Computed values

Task: estimate the AMSET without the carriers' screening of phonons (r2SCAN's bands fitted to HSE06's, with spin-orbit coupling) result for Ba4PdO6 (space group R-3c).
Answer: POP share of the total hole scattering rate at 900 K (pure crystal) 100 %, ratio of the maximum p-type power factor along the best axis to the worst-axis power factor at the same carrier concentration (AMSET, 900 K) 3.2, AMSET best-axis power factor S²σ at optimal hole doping at 900 K 2.4 μW/(cm K²), σ (p = 10¹⁹ cm⁻³, 900 K, AMSET) 1 S/cm and AMSET carrier mobility at a p-type doping level of 10¹⁹ cm⁻³ and T = 900 K 1 cm² V⁻¹ s⁻¹

Q: What does AMSET without the carriers' screening of phonons (r2SCAN's bands fitted to HSE06's, with spin-orbit coupling) give for MgIn2SnAs4 (space group I-42m)?
A: The POP share of the total hole scattering rate at 900 K (pure crystal) is 87 %, the ratio of the maximum p-type power factor along the best axis to the worst-axis power factor at the same carrier concentration (AMSET, 900 K) is 1.0, the AMSET best-axis power factor S²σ at optimal hole doping at 900 K is 37.7 μW/(cm K²), the σ (p = 10¹⁹ cm⁻³, 900 K, AMSET) is 46 S/cm and the AMSET carrier mobility at a p-type doping level of 10¹⁹ cm⁻³ and T = 900 K is 29 cm² V⁻¹ s⁻¹.

Task: estimate the AMSET without the carriers' screening of phonons (r2SCAN's bands fitted to HSE06's, with spin-orbit coupling) result for Sn2P2Se6 (space group P21/c).
Answer: POP share of the total hole scattering rate at 900 K (pure crystal) 95 %, ratio of the maximum p-type power factor along the best axis to the worst-axis power factor at the same carrier concentration (AMSET, 900 K) 1.9, AMSET best-axis power factor S²σ at optimal hole doping at 900 K 3.9 μW/(cm K²), σ (p = 10¹⁹ cm⁻³, 900 K, AMSET) 3 S/cm and AMSET carrier mobility at a p-type doping level of 10¹⁹ cm⁻³ and T = 900 K 2 cm² V⁻¹ s⁻¹

Q: What does AMSET without the carriers' screening of phonons (r2SCAN's bands fitted to HSE06's, with spin-orbit coupling) give for Na3TeF (space group Pm-3m)?
A: The POP share of the total hole scattering rate at 900 K (pure crystal) is 96 %, the ratio of the maximum p-type power factor along the best axis to the worst-axis power factor at the same carrier concentration (AMSET, 900 K) is 1.0, the AMSET best-axis power factor S²σ at optimal hole doping at 900 K is 12.0 μW/(cm K²), the σ (p = 10¹⁹ cm⁻³, 900 K, AMSET) is 2 S/cm and the AMSET carrier mobility at a p-type doping level of 10¹⁹ cm⁻³ and T = 900 K is 1 cm² V⁻¹ s⁻¹.

Q: What does AMSET without the carriers' screening of phonons (r2SCAN's bands fitted to HSE06's, with spin-orbit coupling) give for Ca3Sn2O7 (space group Cmc21)?
A: The POP share of the total hole scattering rate at 900 K (pure crystal) is 95 %, the ratio of the maximum p-type power factor along the best axis to the worst-axis power factor at the same carrier concentration (AMSET, 900 K) is 2.2, the AMSET best-axis power factor S²σ at optimal hole doping at 900 K is 0.9 μW/(cm K²), the σ (p = 10¹⁹ cm⁻³, 900 K, AMSET) is 0.00 S/cm and the AMSET carrier mobility at a p-type doping level of 10¹⁹ cm⁻³ and T = 900 K is 0.0 cm² V⁻¹ s⁻¹.

Q: What does AMSET without the carriers' screening of phonons (r2SCAN's bands fitted to HSE06's, with spin-orbit coupling) give for SrSnS3 (space group Pnma)?
A: The POP share of the total hole scattering rate at 900 K (pure crystal) is 98 %, the ratio of the maximum p-type power factor along the best axis to the worst-axis power factor at the same carrier concentration (AMSET, 900 K) is 11.1, the AMSET best-axis power factor S²σ at optimal hole doping at 900 K is 9.3 μW/(cm K²), the σ (p = 10¹⁹ cm⁻³, 900 K, AMSET) is 4 S/cm and the AMSET carrier mobility at a p-type doping level of 10¹⁹ cm⁻³ and T = 900 K is 3 cm² V⁻¹ s⁻¹.

Task: estimate the AMSET without the carriers' screening of phonons (r2SCAN's bands fitted to HSE06's, with spin-orbit coupling) result for NaBeSb (space group P6_3/mmc).
Answer: POP share of the total hole scattering rate at 900 K (pure crystal) 93 %, ratio of the maximum p-type power factor along the best axis to the worst-axis power factor at the same carrier concentration (AMSET, 900 K) 3.0, AMSET best-axis power factor S²σ at optimal hole doping at 900 K 25.8 μW/(cm K²), σ (p = 10¹⁹ cm⁻³, 900 K, AMSET) 38 S/cm and AMSET carrier mobility at a p-type doping level of 10¹⁹ cm⁻³ and T = 900 K 23 cm² V⁻¹ s⁻¹

Q: What does AMSET without the carriers' screening of phonons (r2SCAN's bands fitted to HSE06's, with spin-orbit coupling) give for RbBi4Se7 (space group C2/m)?
A: The POP share of the total hole scattering rate at 900 K (pure crystal) is 93 %, the ratio of the maximum p-type power factor along the best axis to the worst-axis power factor at the same carrier concentration (AMSET, 900 K) is 10.0, the AMSET best-axis power factor S²σ at optimal hole doping at 900 K is 7.9 μW/(cm K²), the σ (p = 10¹⁹ cm⁻³, 900 K, AMSET) is 1 S/cm and the AMSET carrier mobility at a p-type doping level of 10¹⁹ cm⁻³ and T = 900 K is 1 cm² V⁻¹ s⁻¹.